{"formula": "diamond (C)", "case": "+3% biaxial strain parallel to (001), zero out-of-plane strain", "xc": "GFN1-xTB (tight binding)", "min. optical phonon freq. at Γ (imag. as negative) [cm^-1]": 1239}
{"formula": "AgAu2N", "sg": "P4/mmm", "case": "(001) in-plane biaxial strain of +1%", "xc": "SCAN", "min. optical phonon freq. at Γ (imag. as negative) [cm^-1]": -34.80}
{"formula": "As3Sb", "sg": "Pm", "case": "pressure: 0.5 GPa", "xc": "PET-OMAD-S+D3(BJ) (machine-learned potential)", "min. optical phonon freq. at Γ (imag. as negative) [cm^-1]": 75.16}
{"formula": "Ru2NbCN2", "sg": "Pm", "xc": "MACE-MPA-0 (machine-learned potential)", "min. optical phonon freq. at Γ (imag. as negative) [cm^-1]": 39.60}
{"formula": "anatase-type SnO2", "xc": "MACE-MPA-0+D3(BJ) (machine-learned potential)", "min. optical phonon freq. at Γ (imag. as negative) [cm^-1]": 127.0}
{"formula": "wurtzite HgSe", "case": "lattice fixed to that of CdSe", "xc": "DFT (PBE)", "min. optical phonon freq. at Γ (imag. as negative) [cm^-1]": 18.26}
{"formula": "TaTe2", "case": "sheet", "xc": "DFT (r2SCAN)", "min. optical phonon freq. at Γ (imag. as negative) [cm^-1]": 109.7}
{"formula": "TaSbO5", "sg": "P2/m", "xc": "SevenNet-l3i5+D3(BJ) (machine-learned potential)", "min. optical phonon freq. at Γ (imag. as negative) [cm^-1]": -74.38}
{"formula": "marcasite-type RuAs2", "case": "(001) in-plane biaxial strain of +3%", "xc": "DFT (r2SCAN)", "min. optical phonon freq. at Γ (imag. as negative) [cm^-1]": 126.2}
{"formula": "Cr2MoO9", "sg": "P4/mmm", "xc": "PET-OMat-S (machine-learned potential)", "min. optical phonon freq. at Γ (imag. as negative) [cm^-1]": -286.5}
{"formula": "omega-phase Ti", "case": "pressure: 2 GPa", "xc": "PET-OMAD-S (machine-learned potential)", "min. optical phonon freq. at Γ (imag. as negative) [cm^-1]": 124.6}
{"formula": "CrP2", "sg": "P6/mmm", "xc": "PET-OMat-S (machine-learned potential)", "remark": "not the ground state", "min. optical phonon freq. at Γ (imag. as negative) [cm^-1]": -177.8}
{"formula": "LuGaAl2O6", "sg": "R3", "xc": "SevenNet-0 (machine-learned potential)", "min. optical phonon freq. at Γ (imag. as negative) [cm^-1]": 135.4}
{"formula": "Zr3C", "sg": "R-3c", "xc": "MACE-MPA-0 (machine-learned potential)", "min. optical phonon freq. at Γ (imag. as negative) [cm^-1]": 83.53}
{"formula": "InGaPSb", "sg": "R3m", "xc": "MACE-MPA-0 (machine-learned potential)", "min. optical phonon freq. at Γ (imag. as negative) [cm^-1]": 47.40}
{"formula": "CdI2-type HfS2", "xc": "rev-vdW-DF2", "min. optical phonon freq. at Γ (imag. as negative) [cm^-1]": 149.2}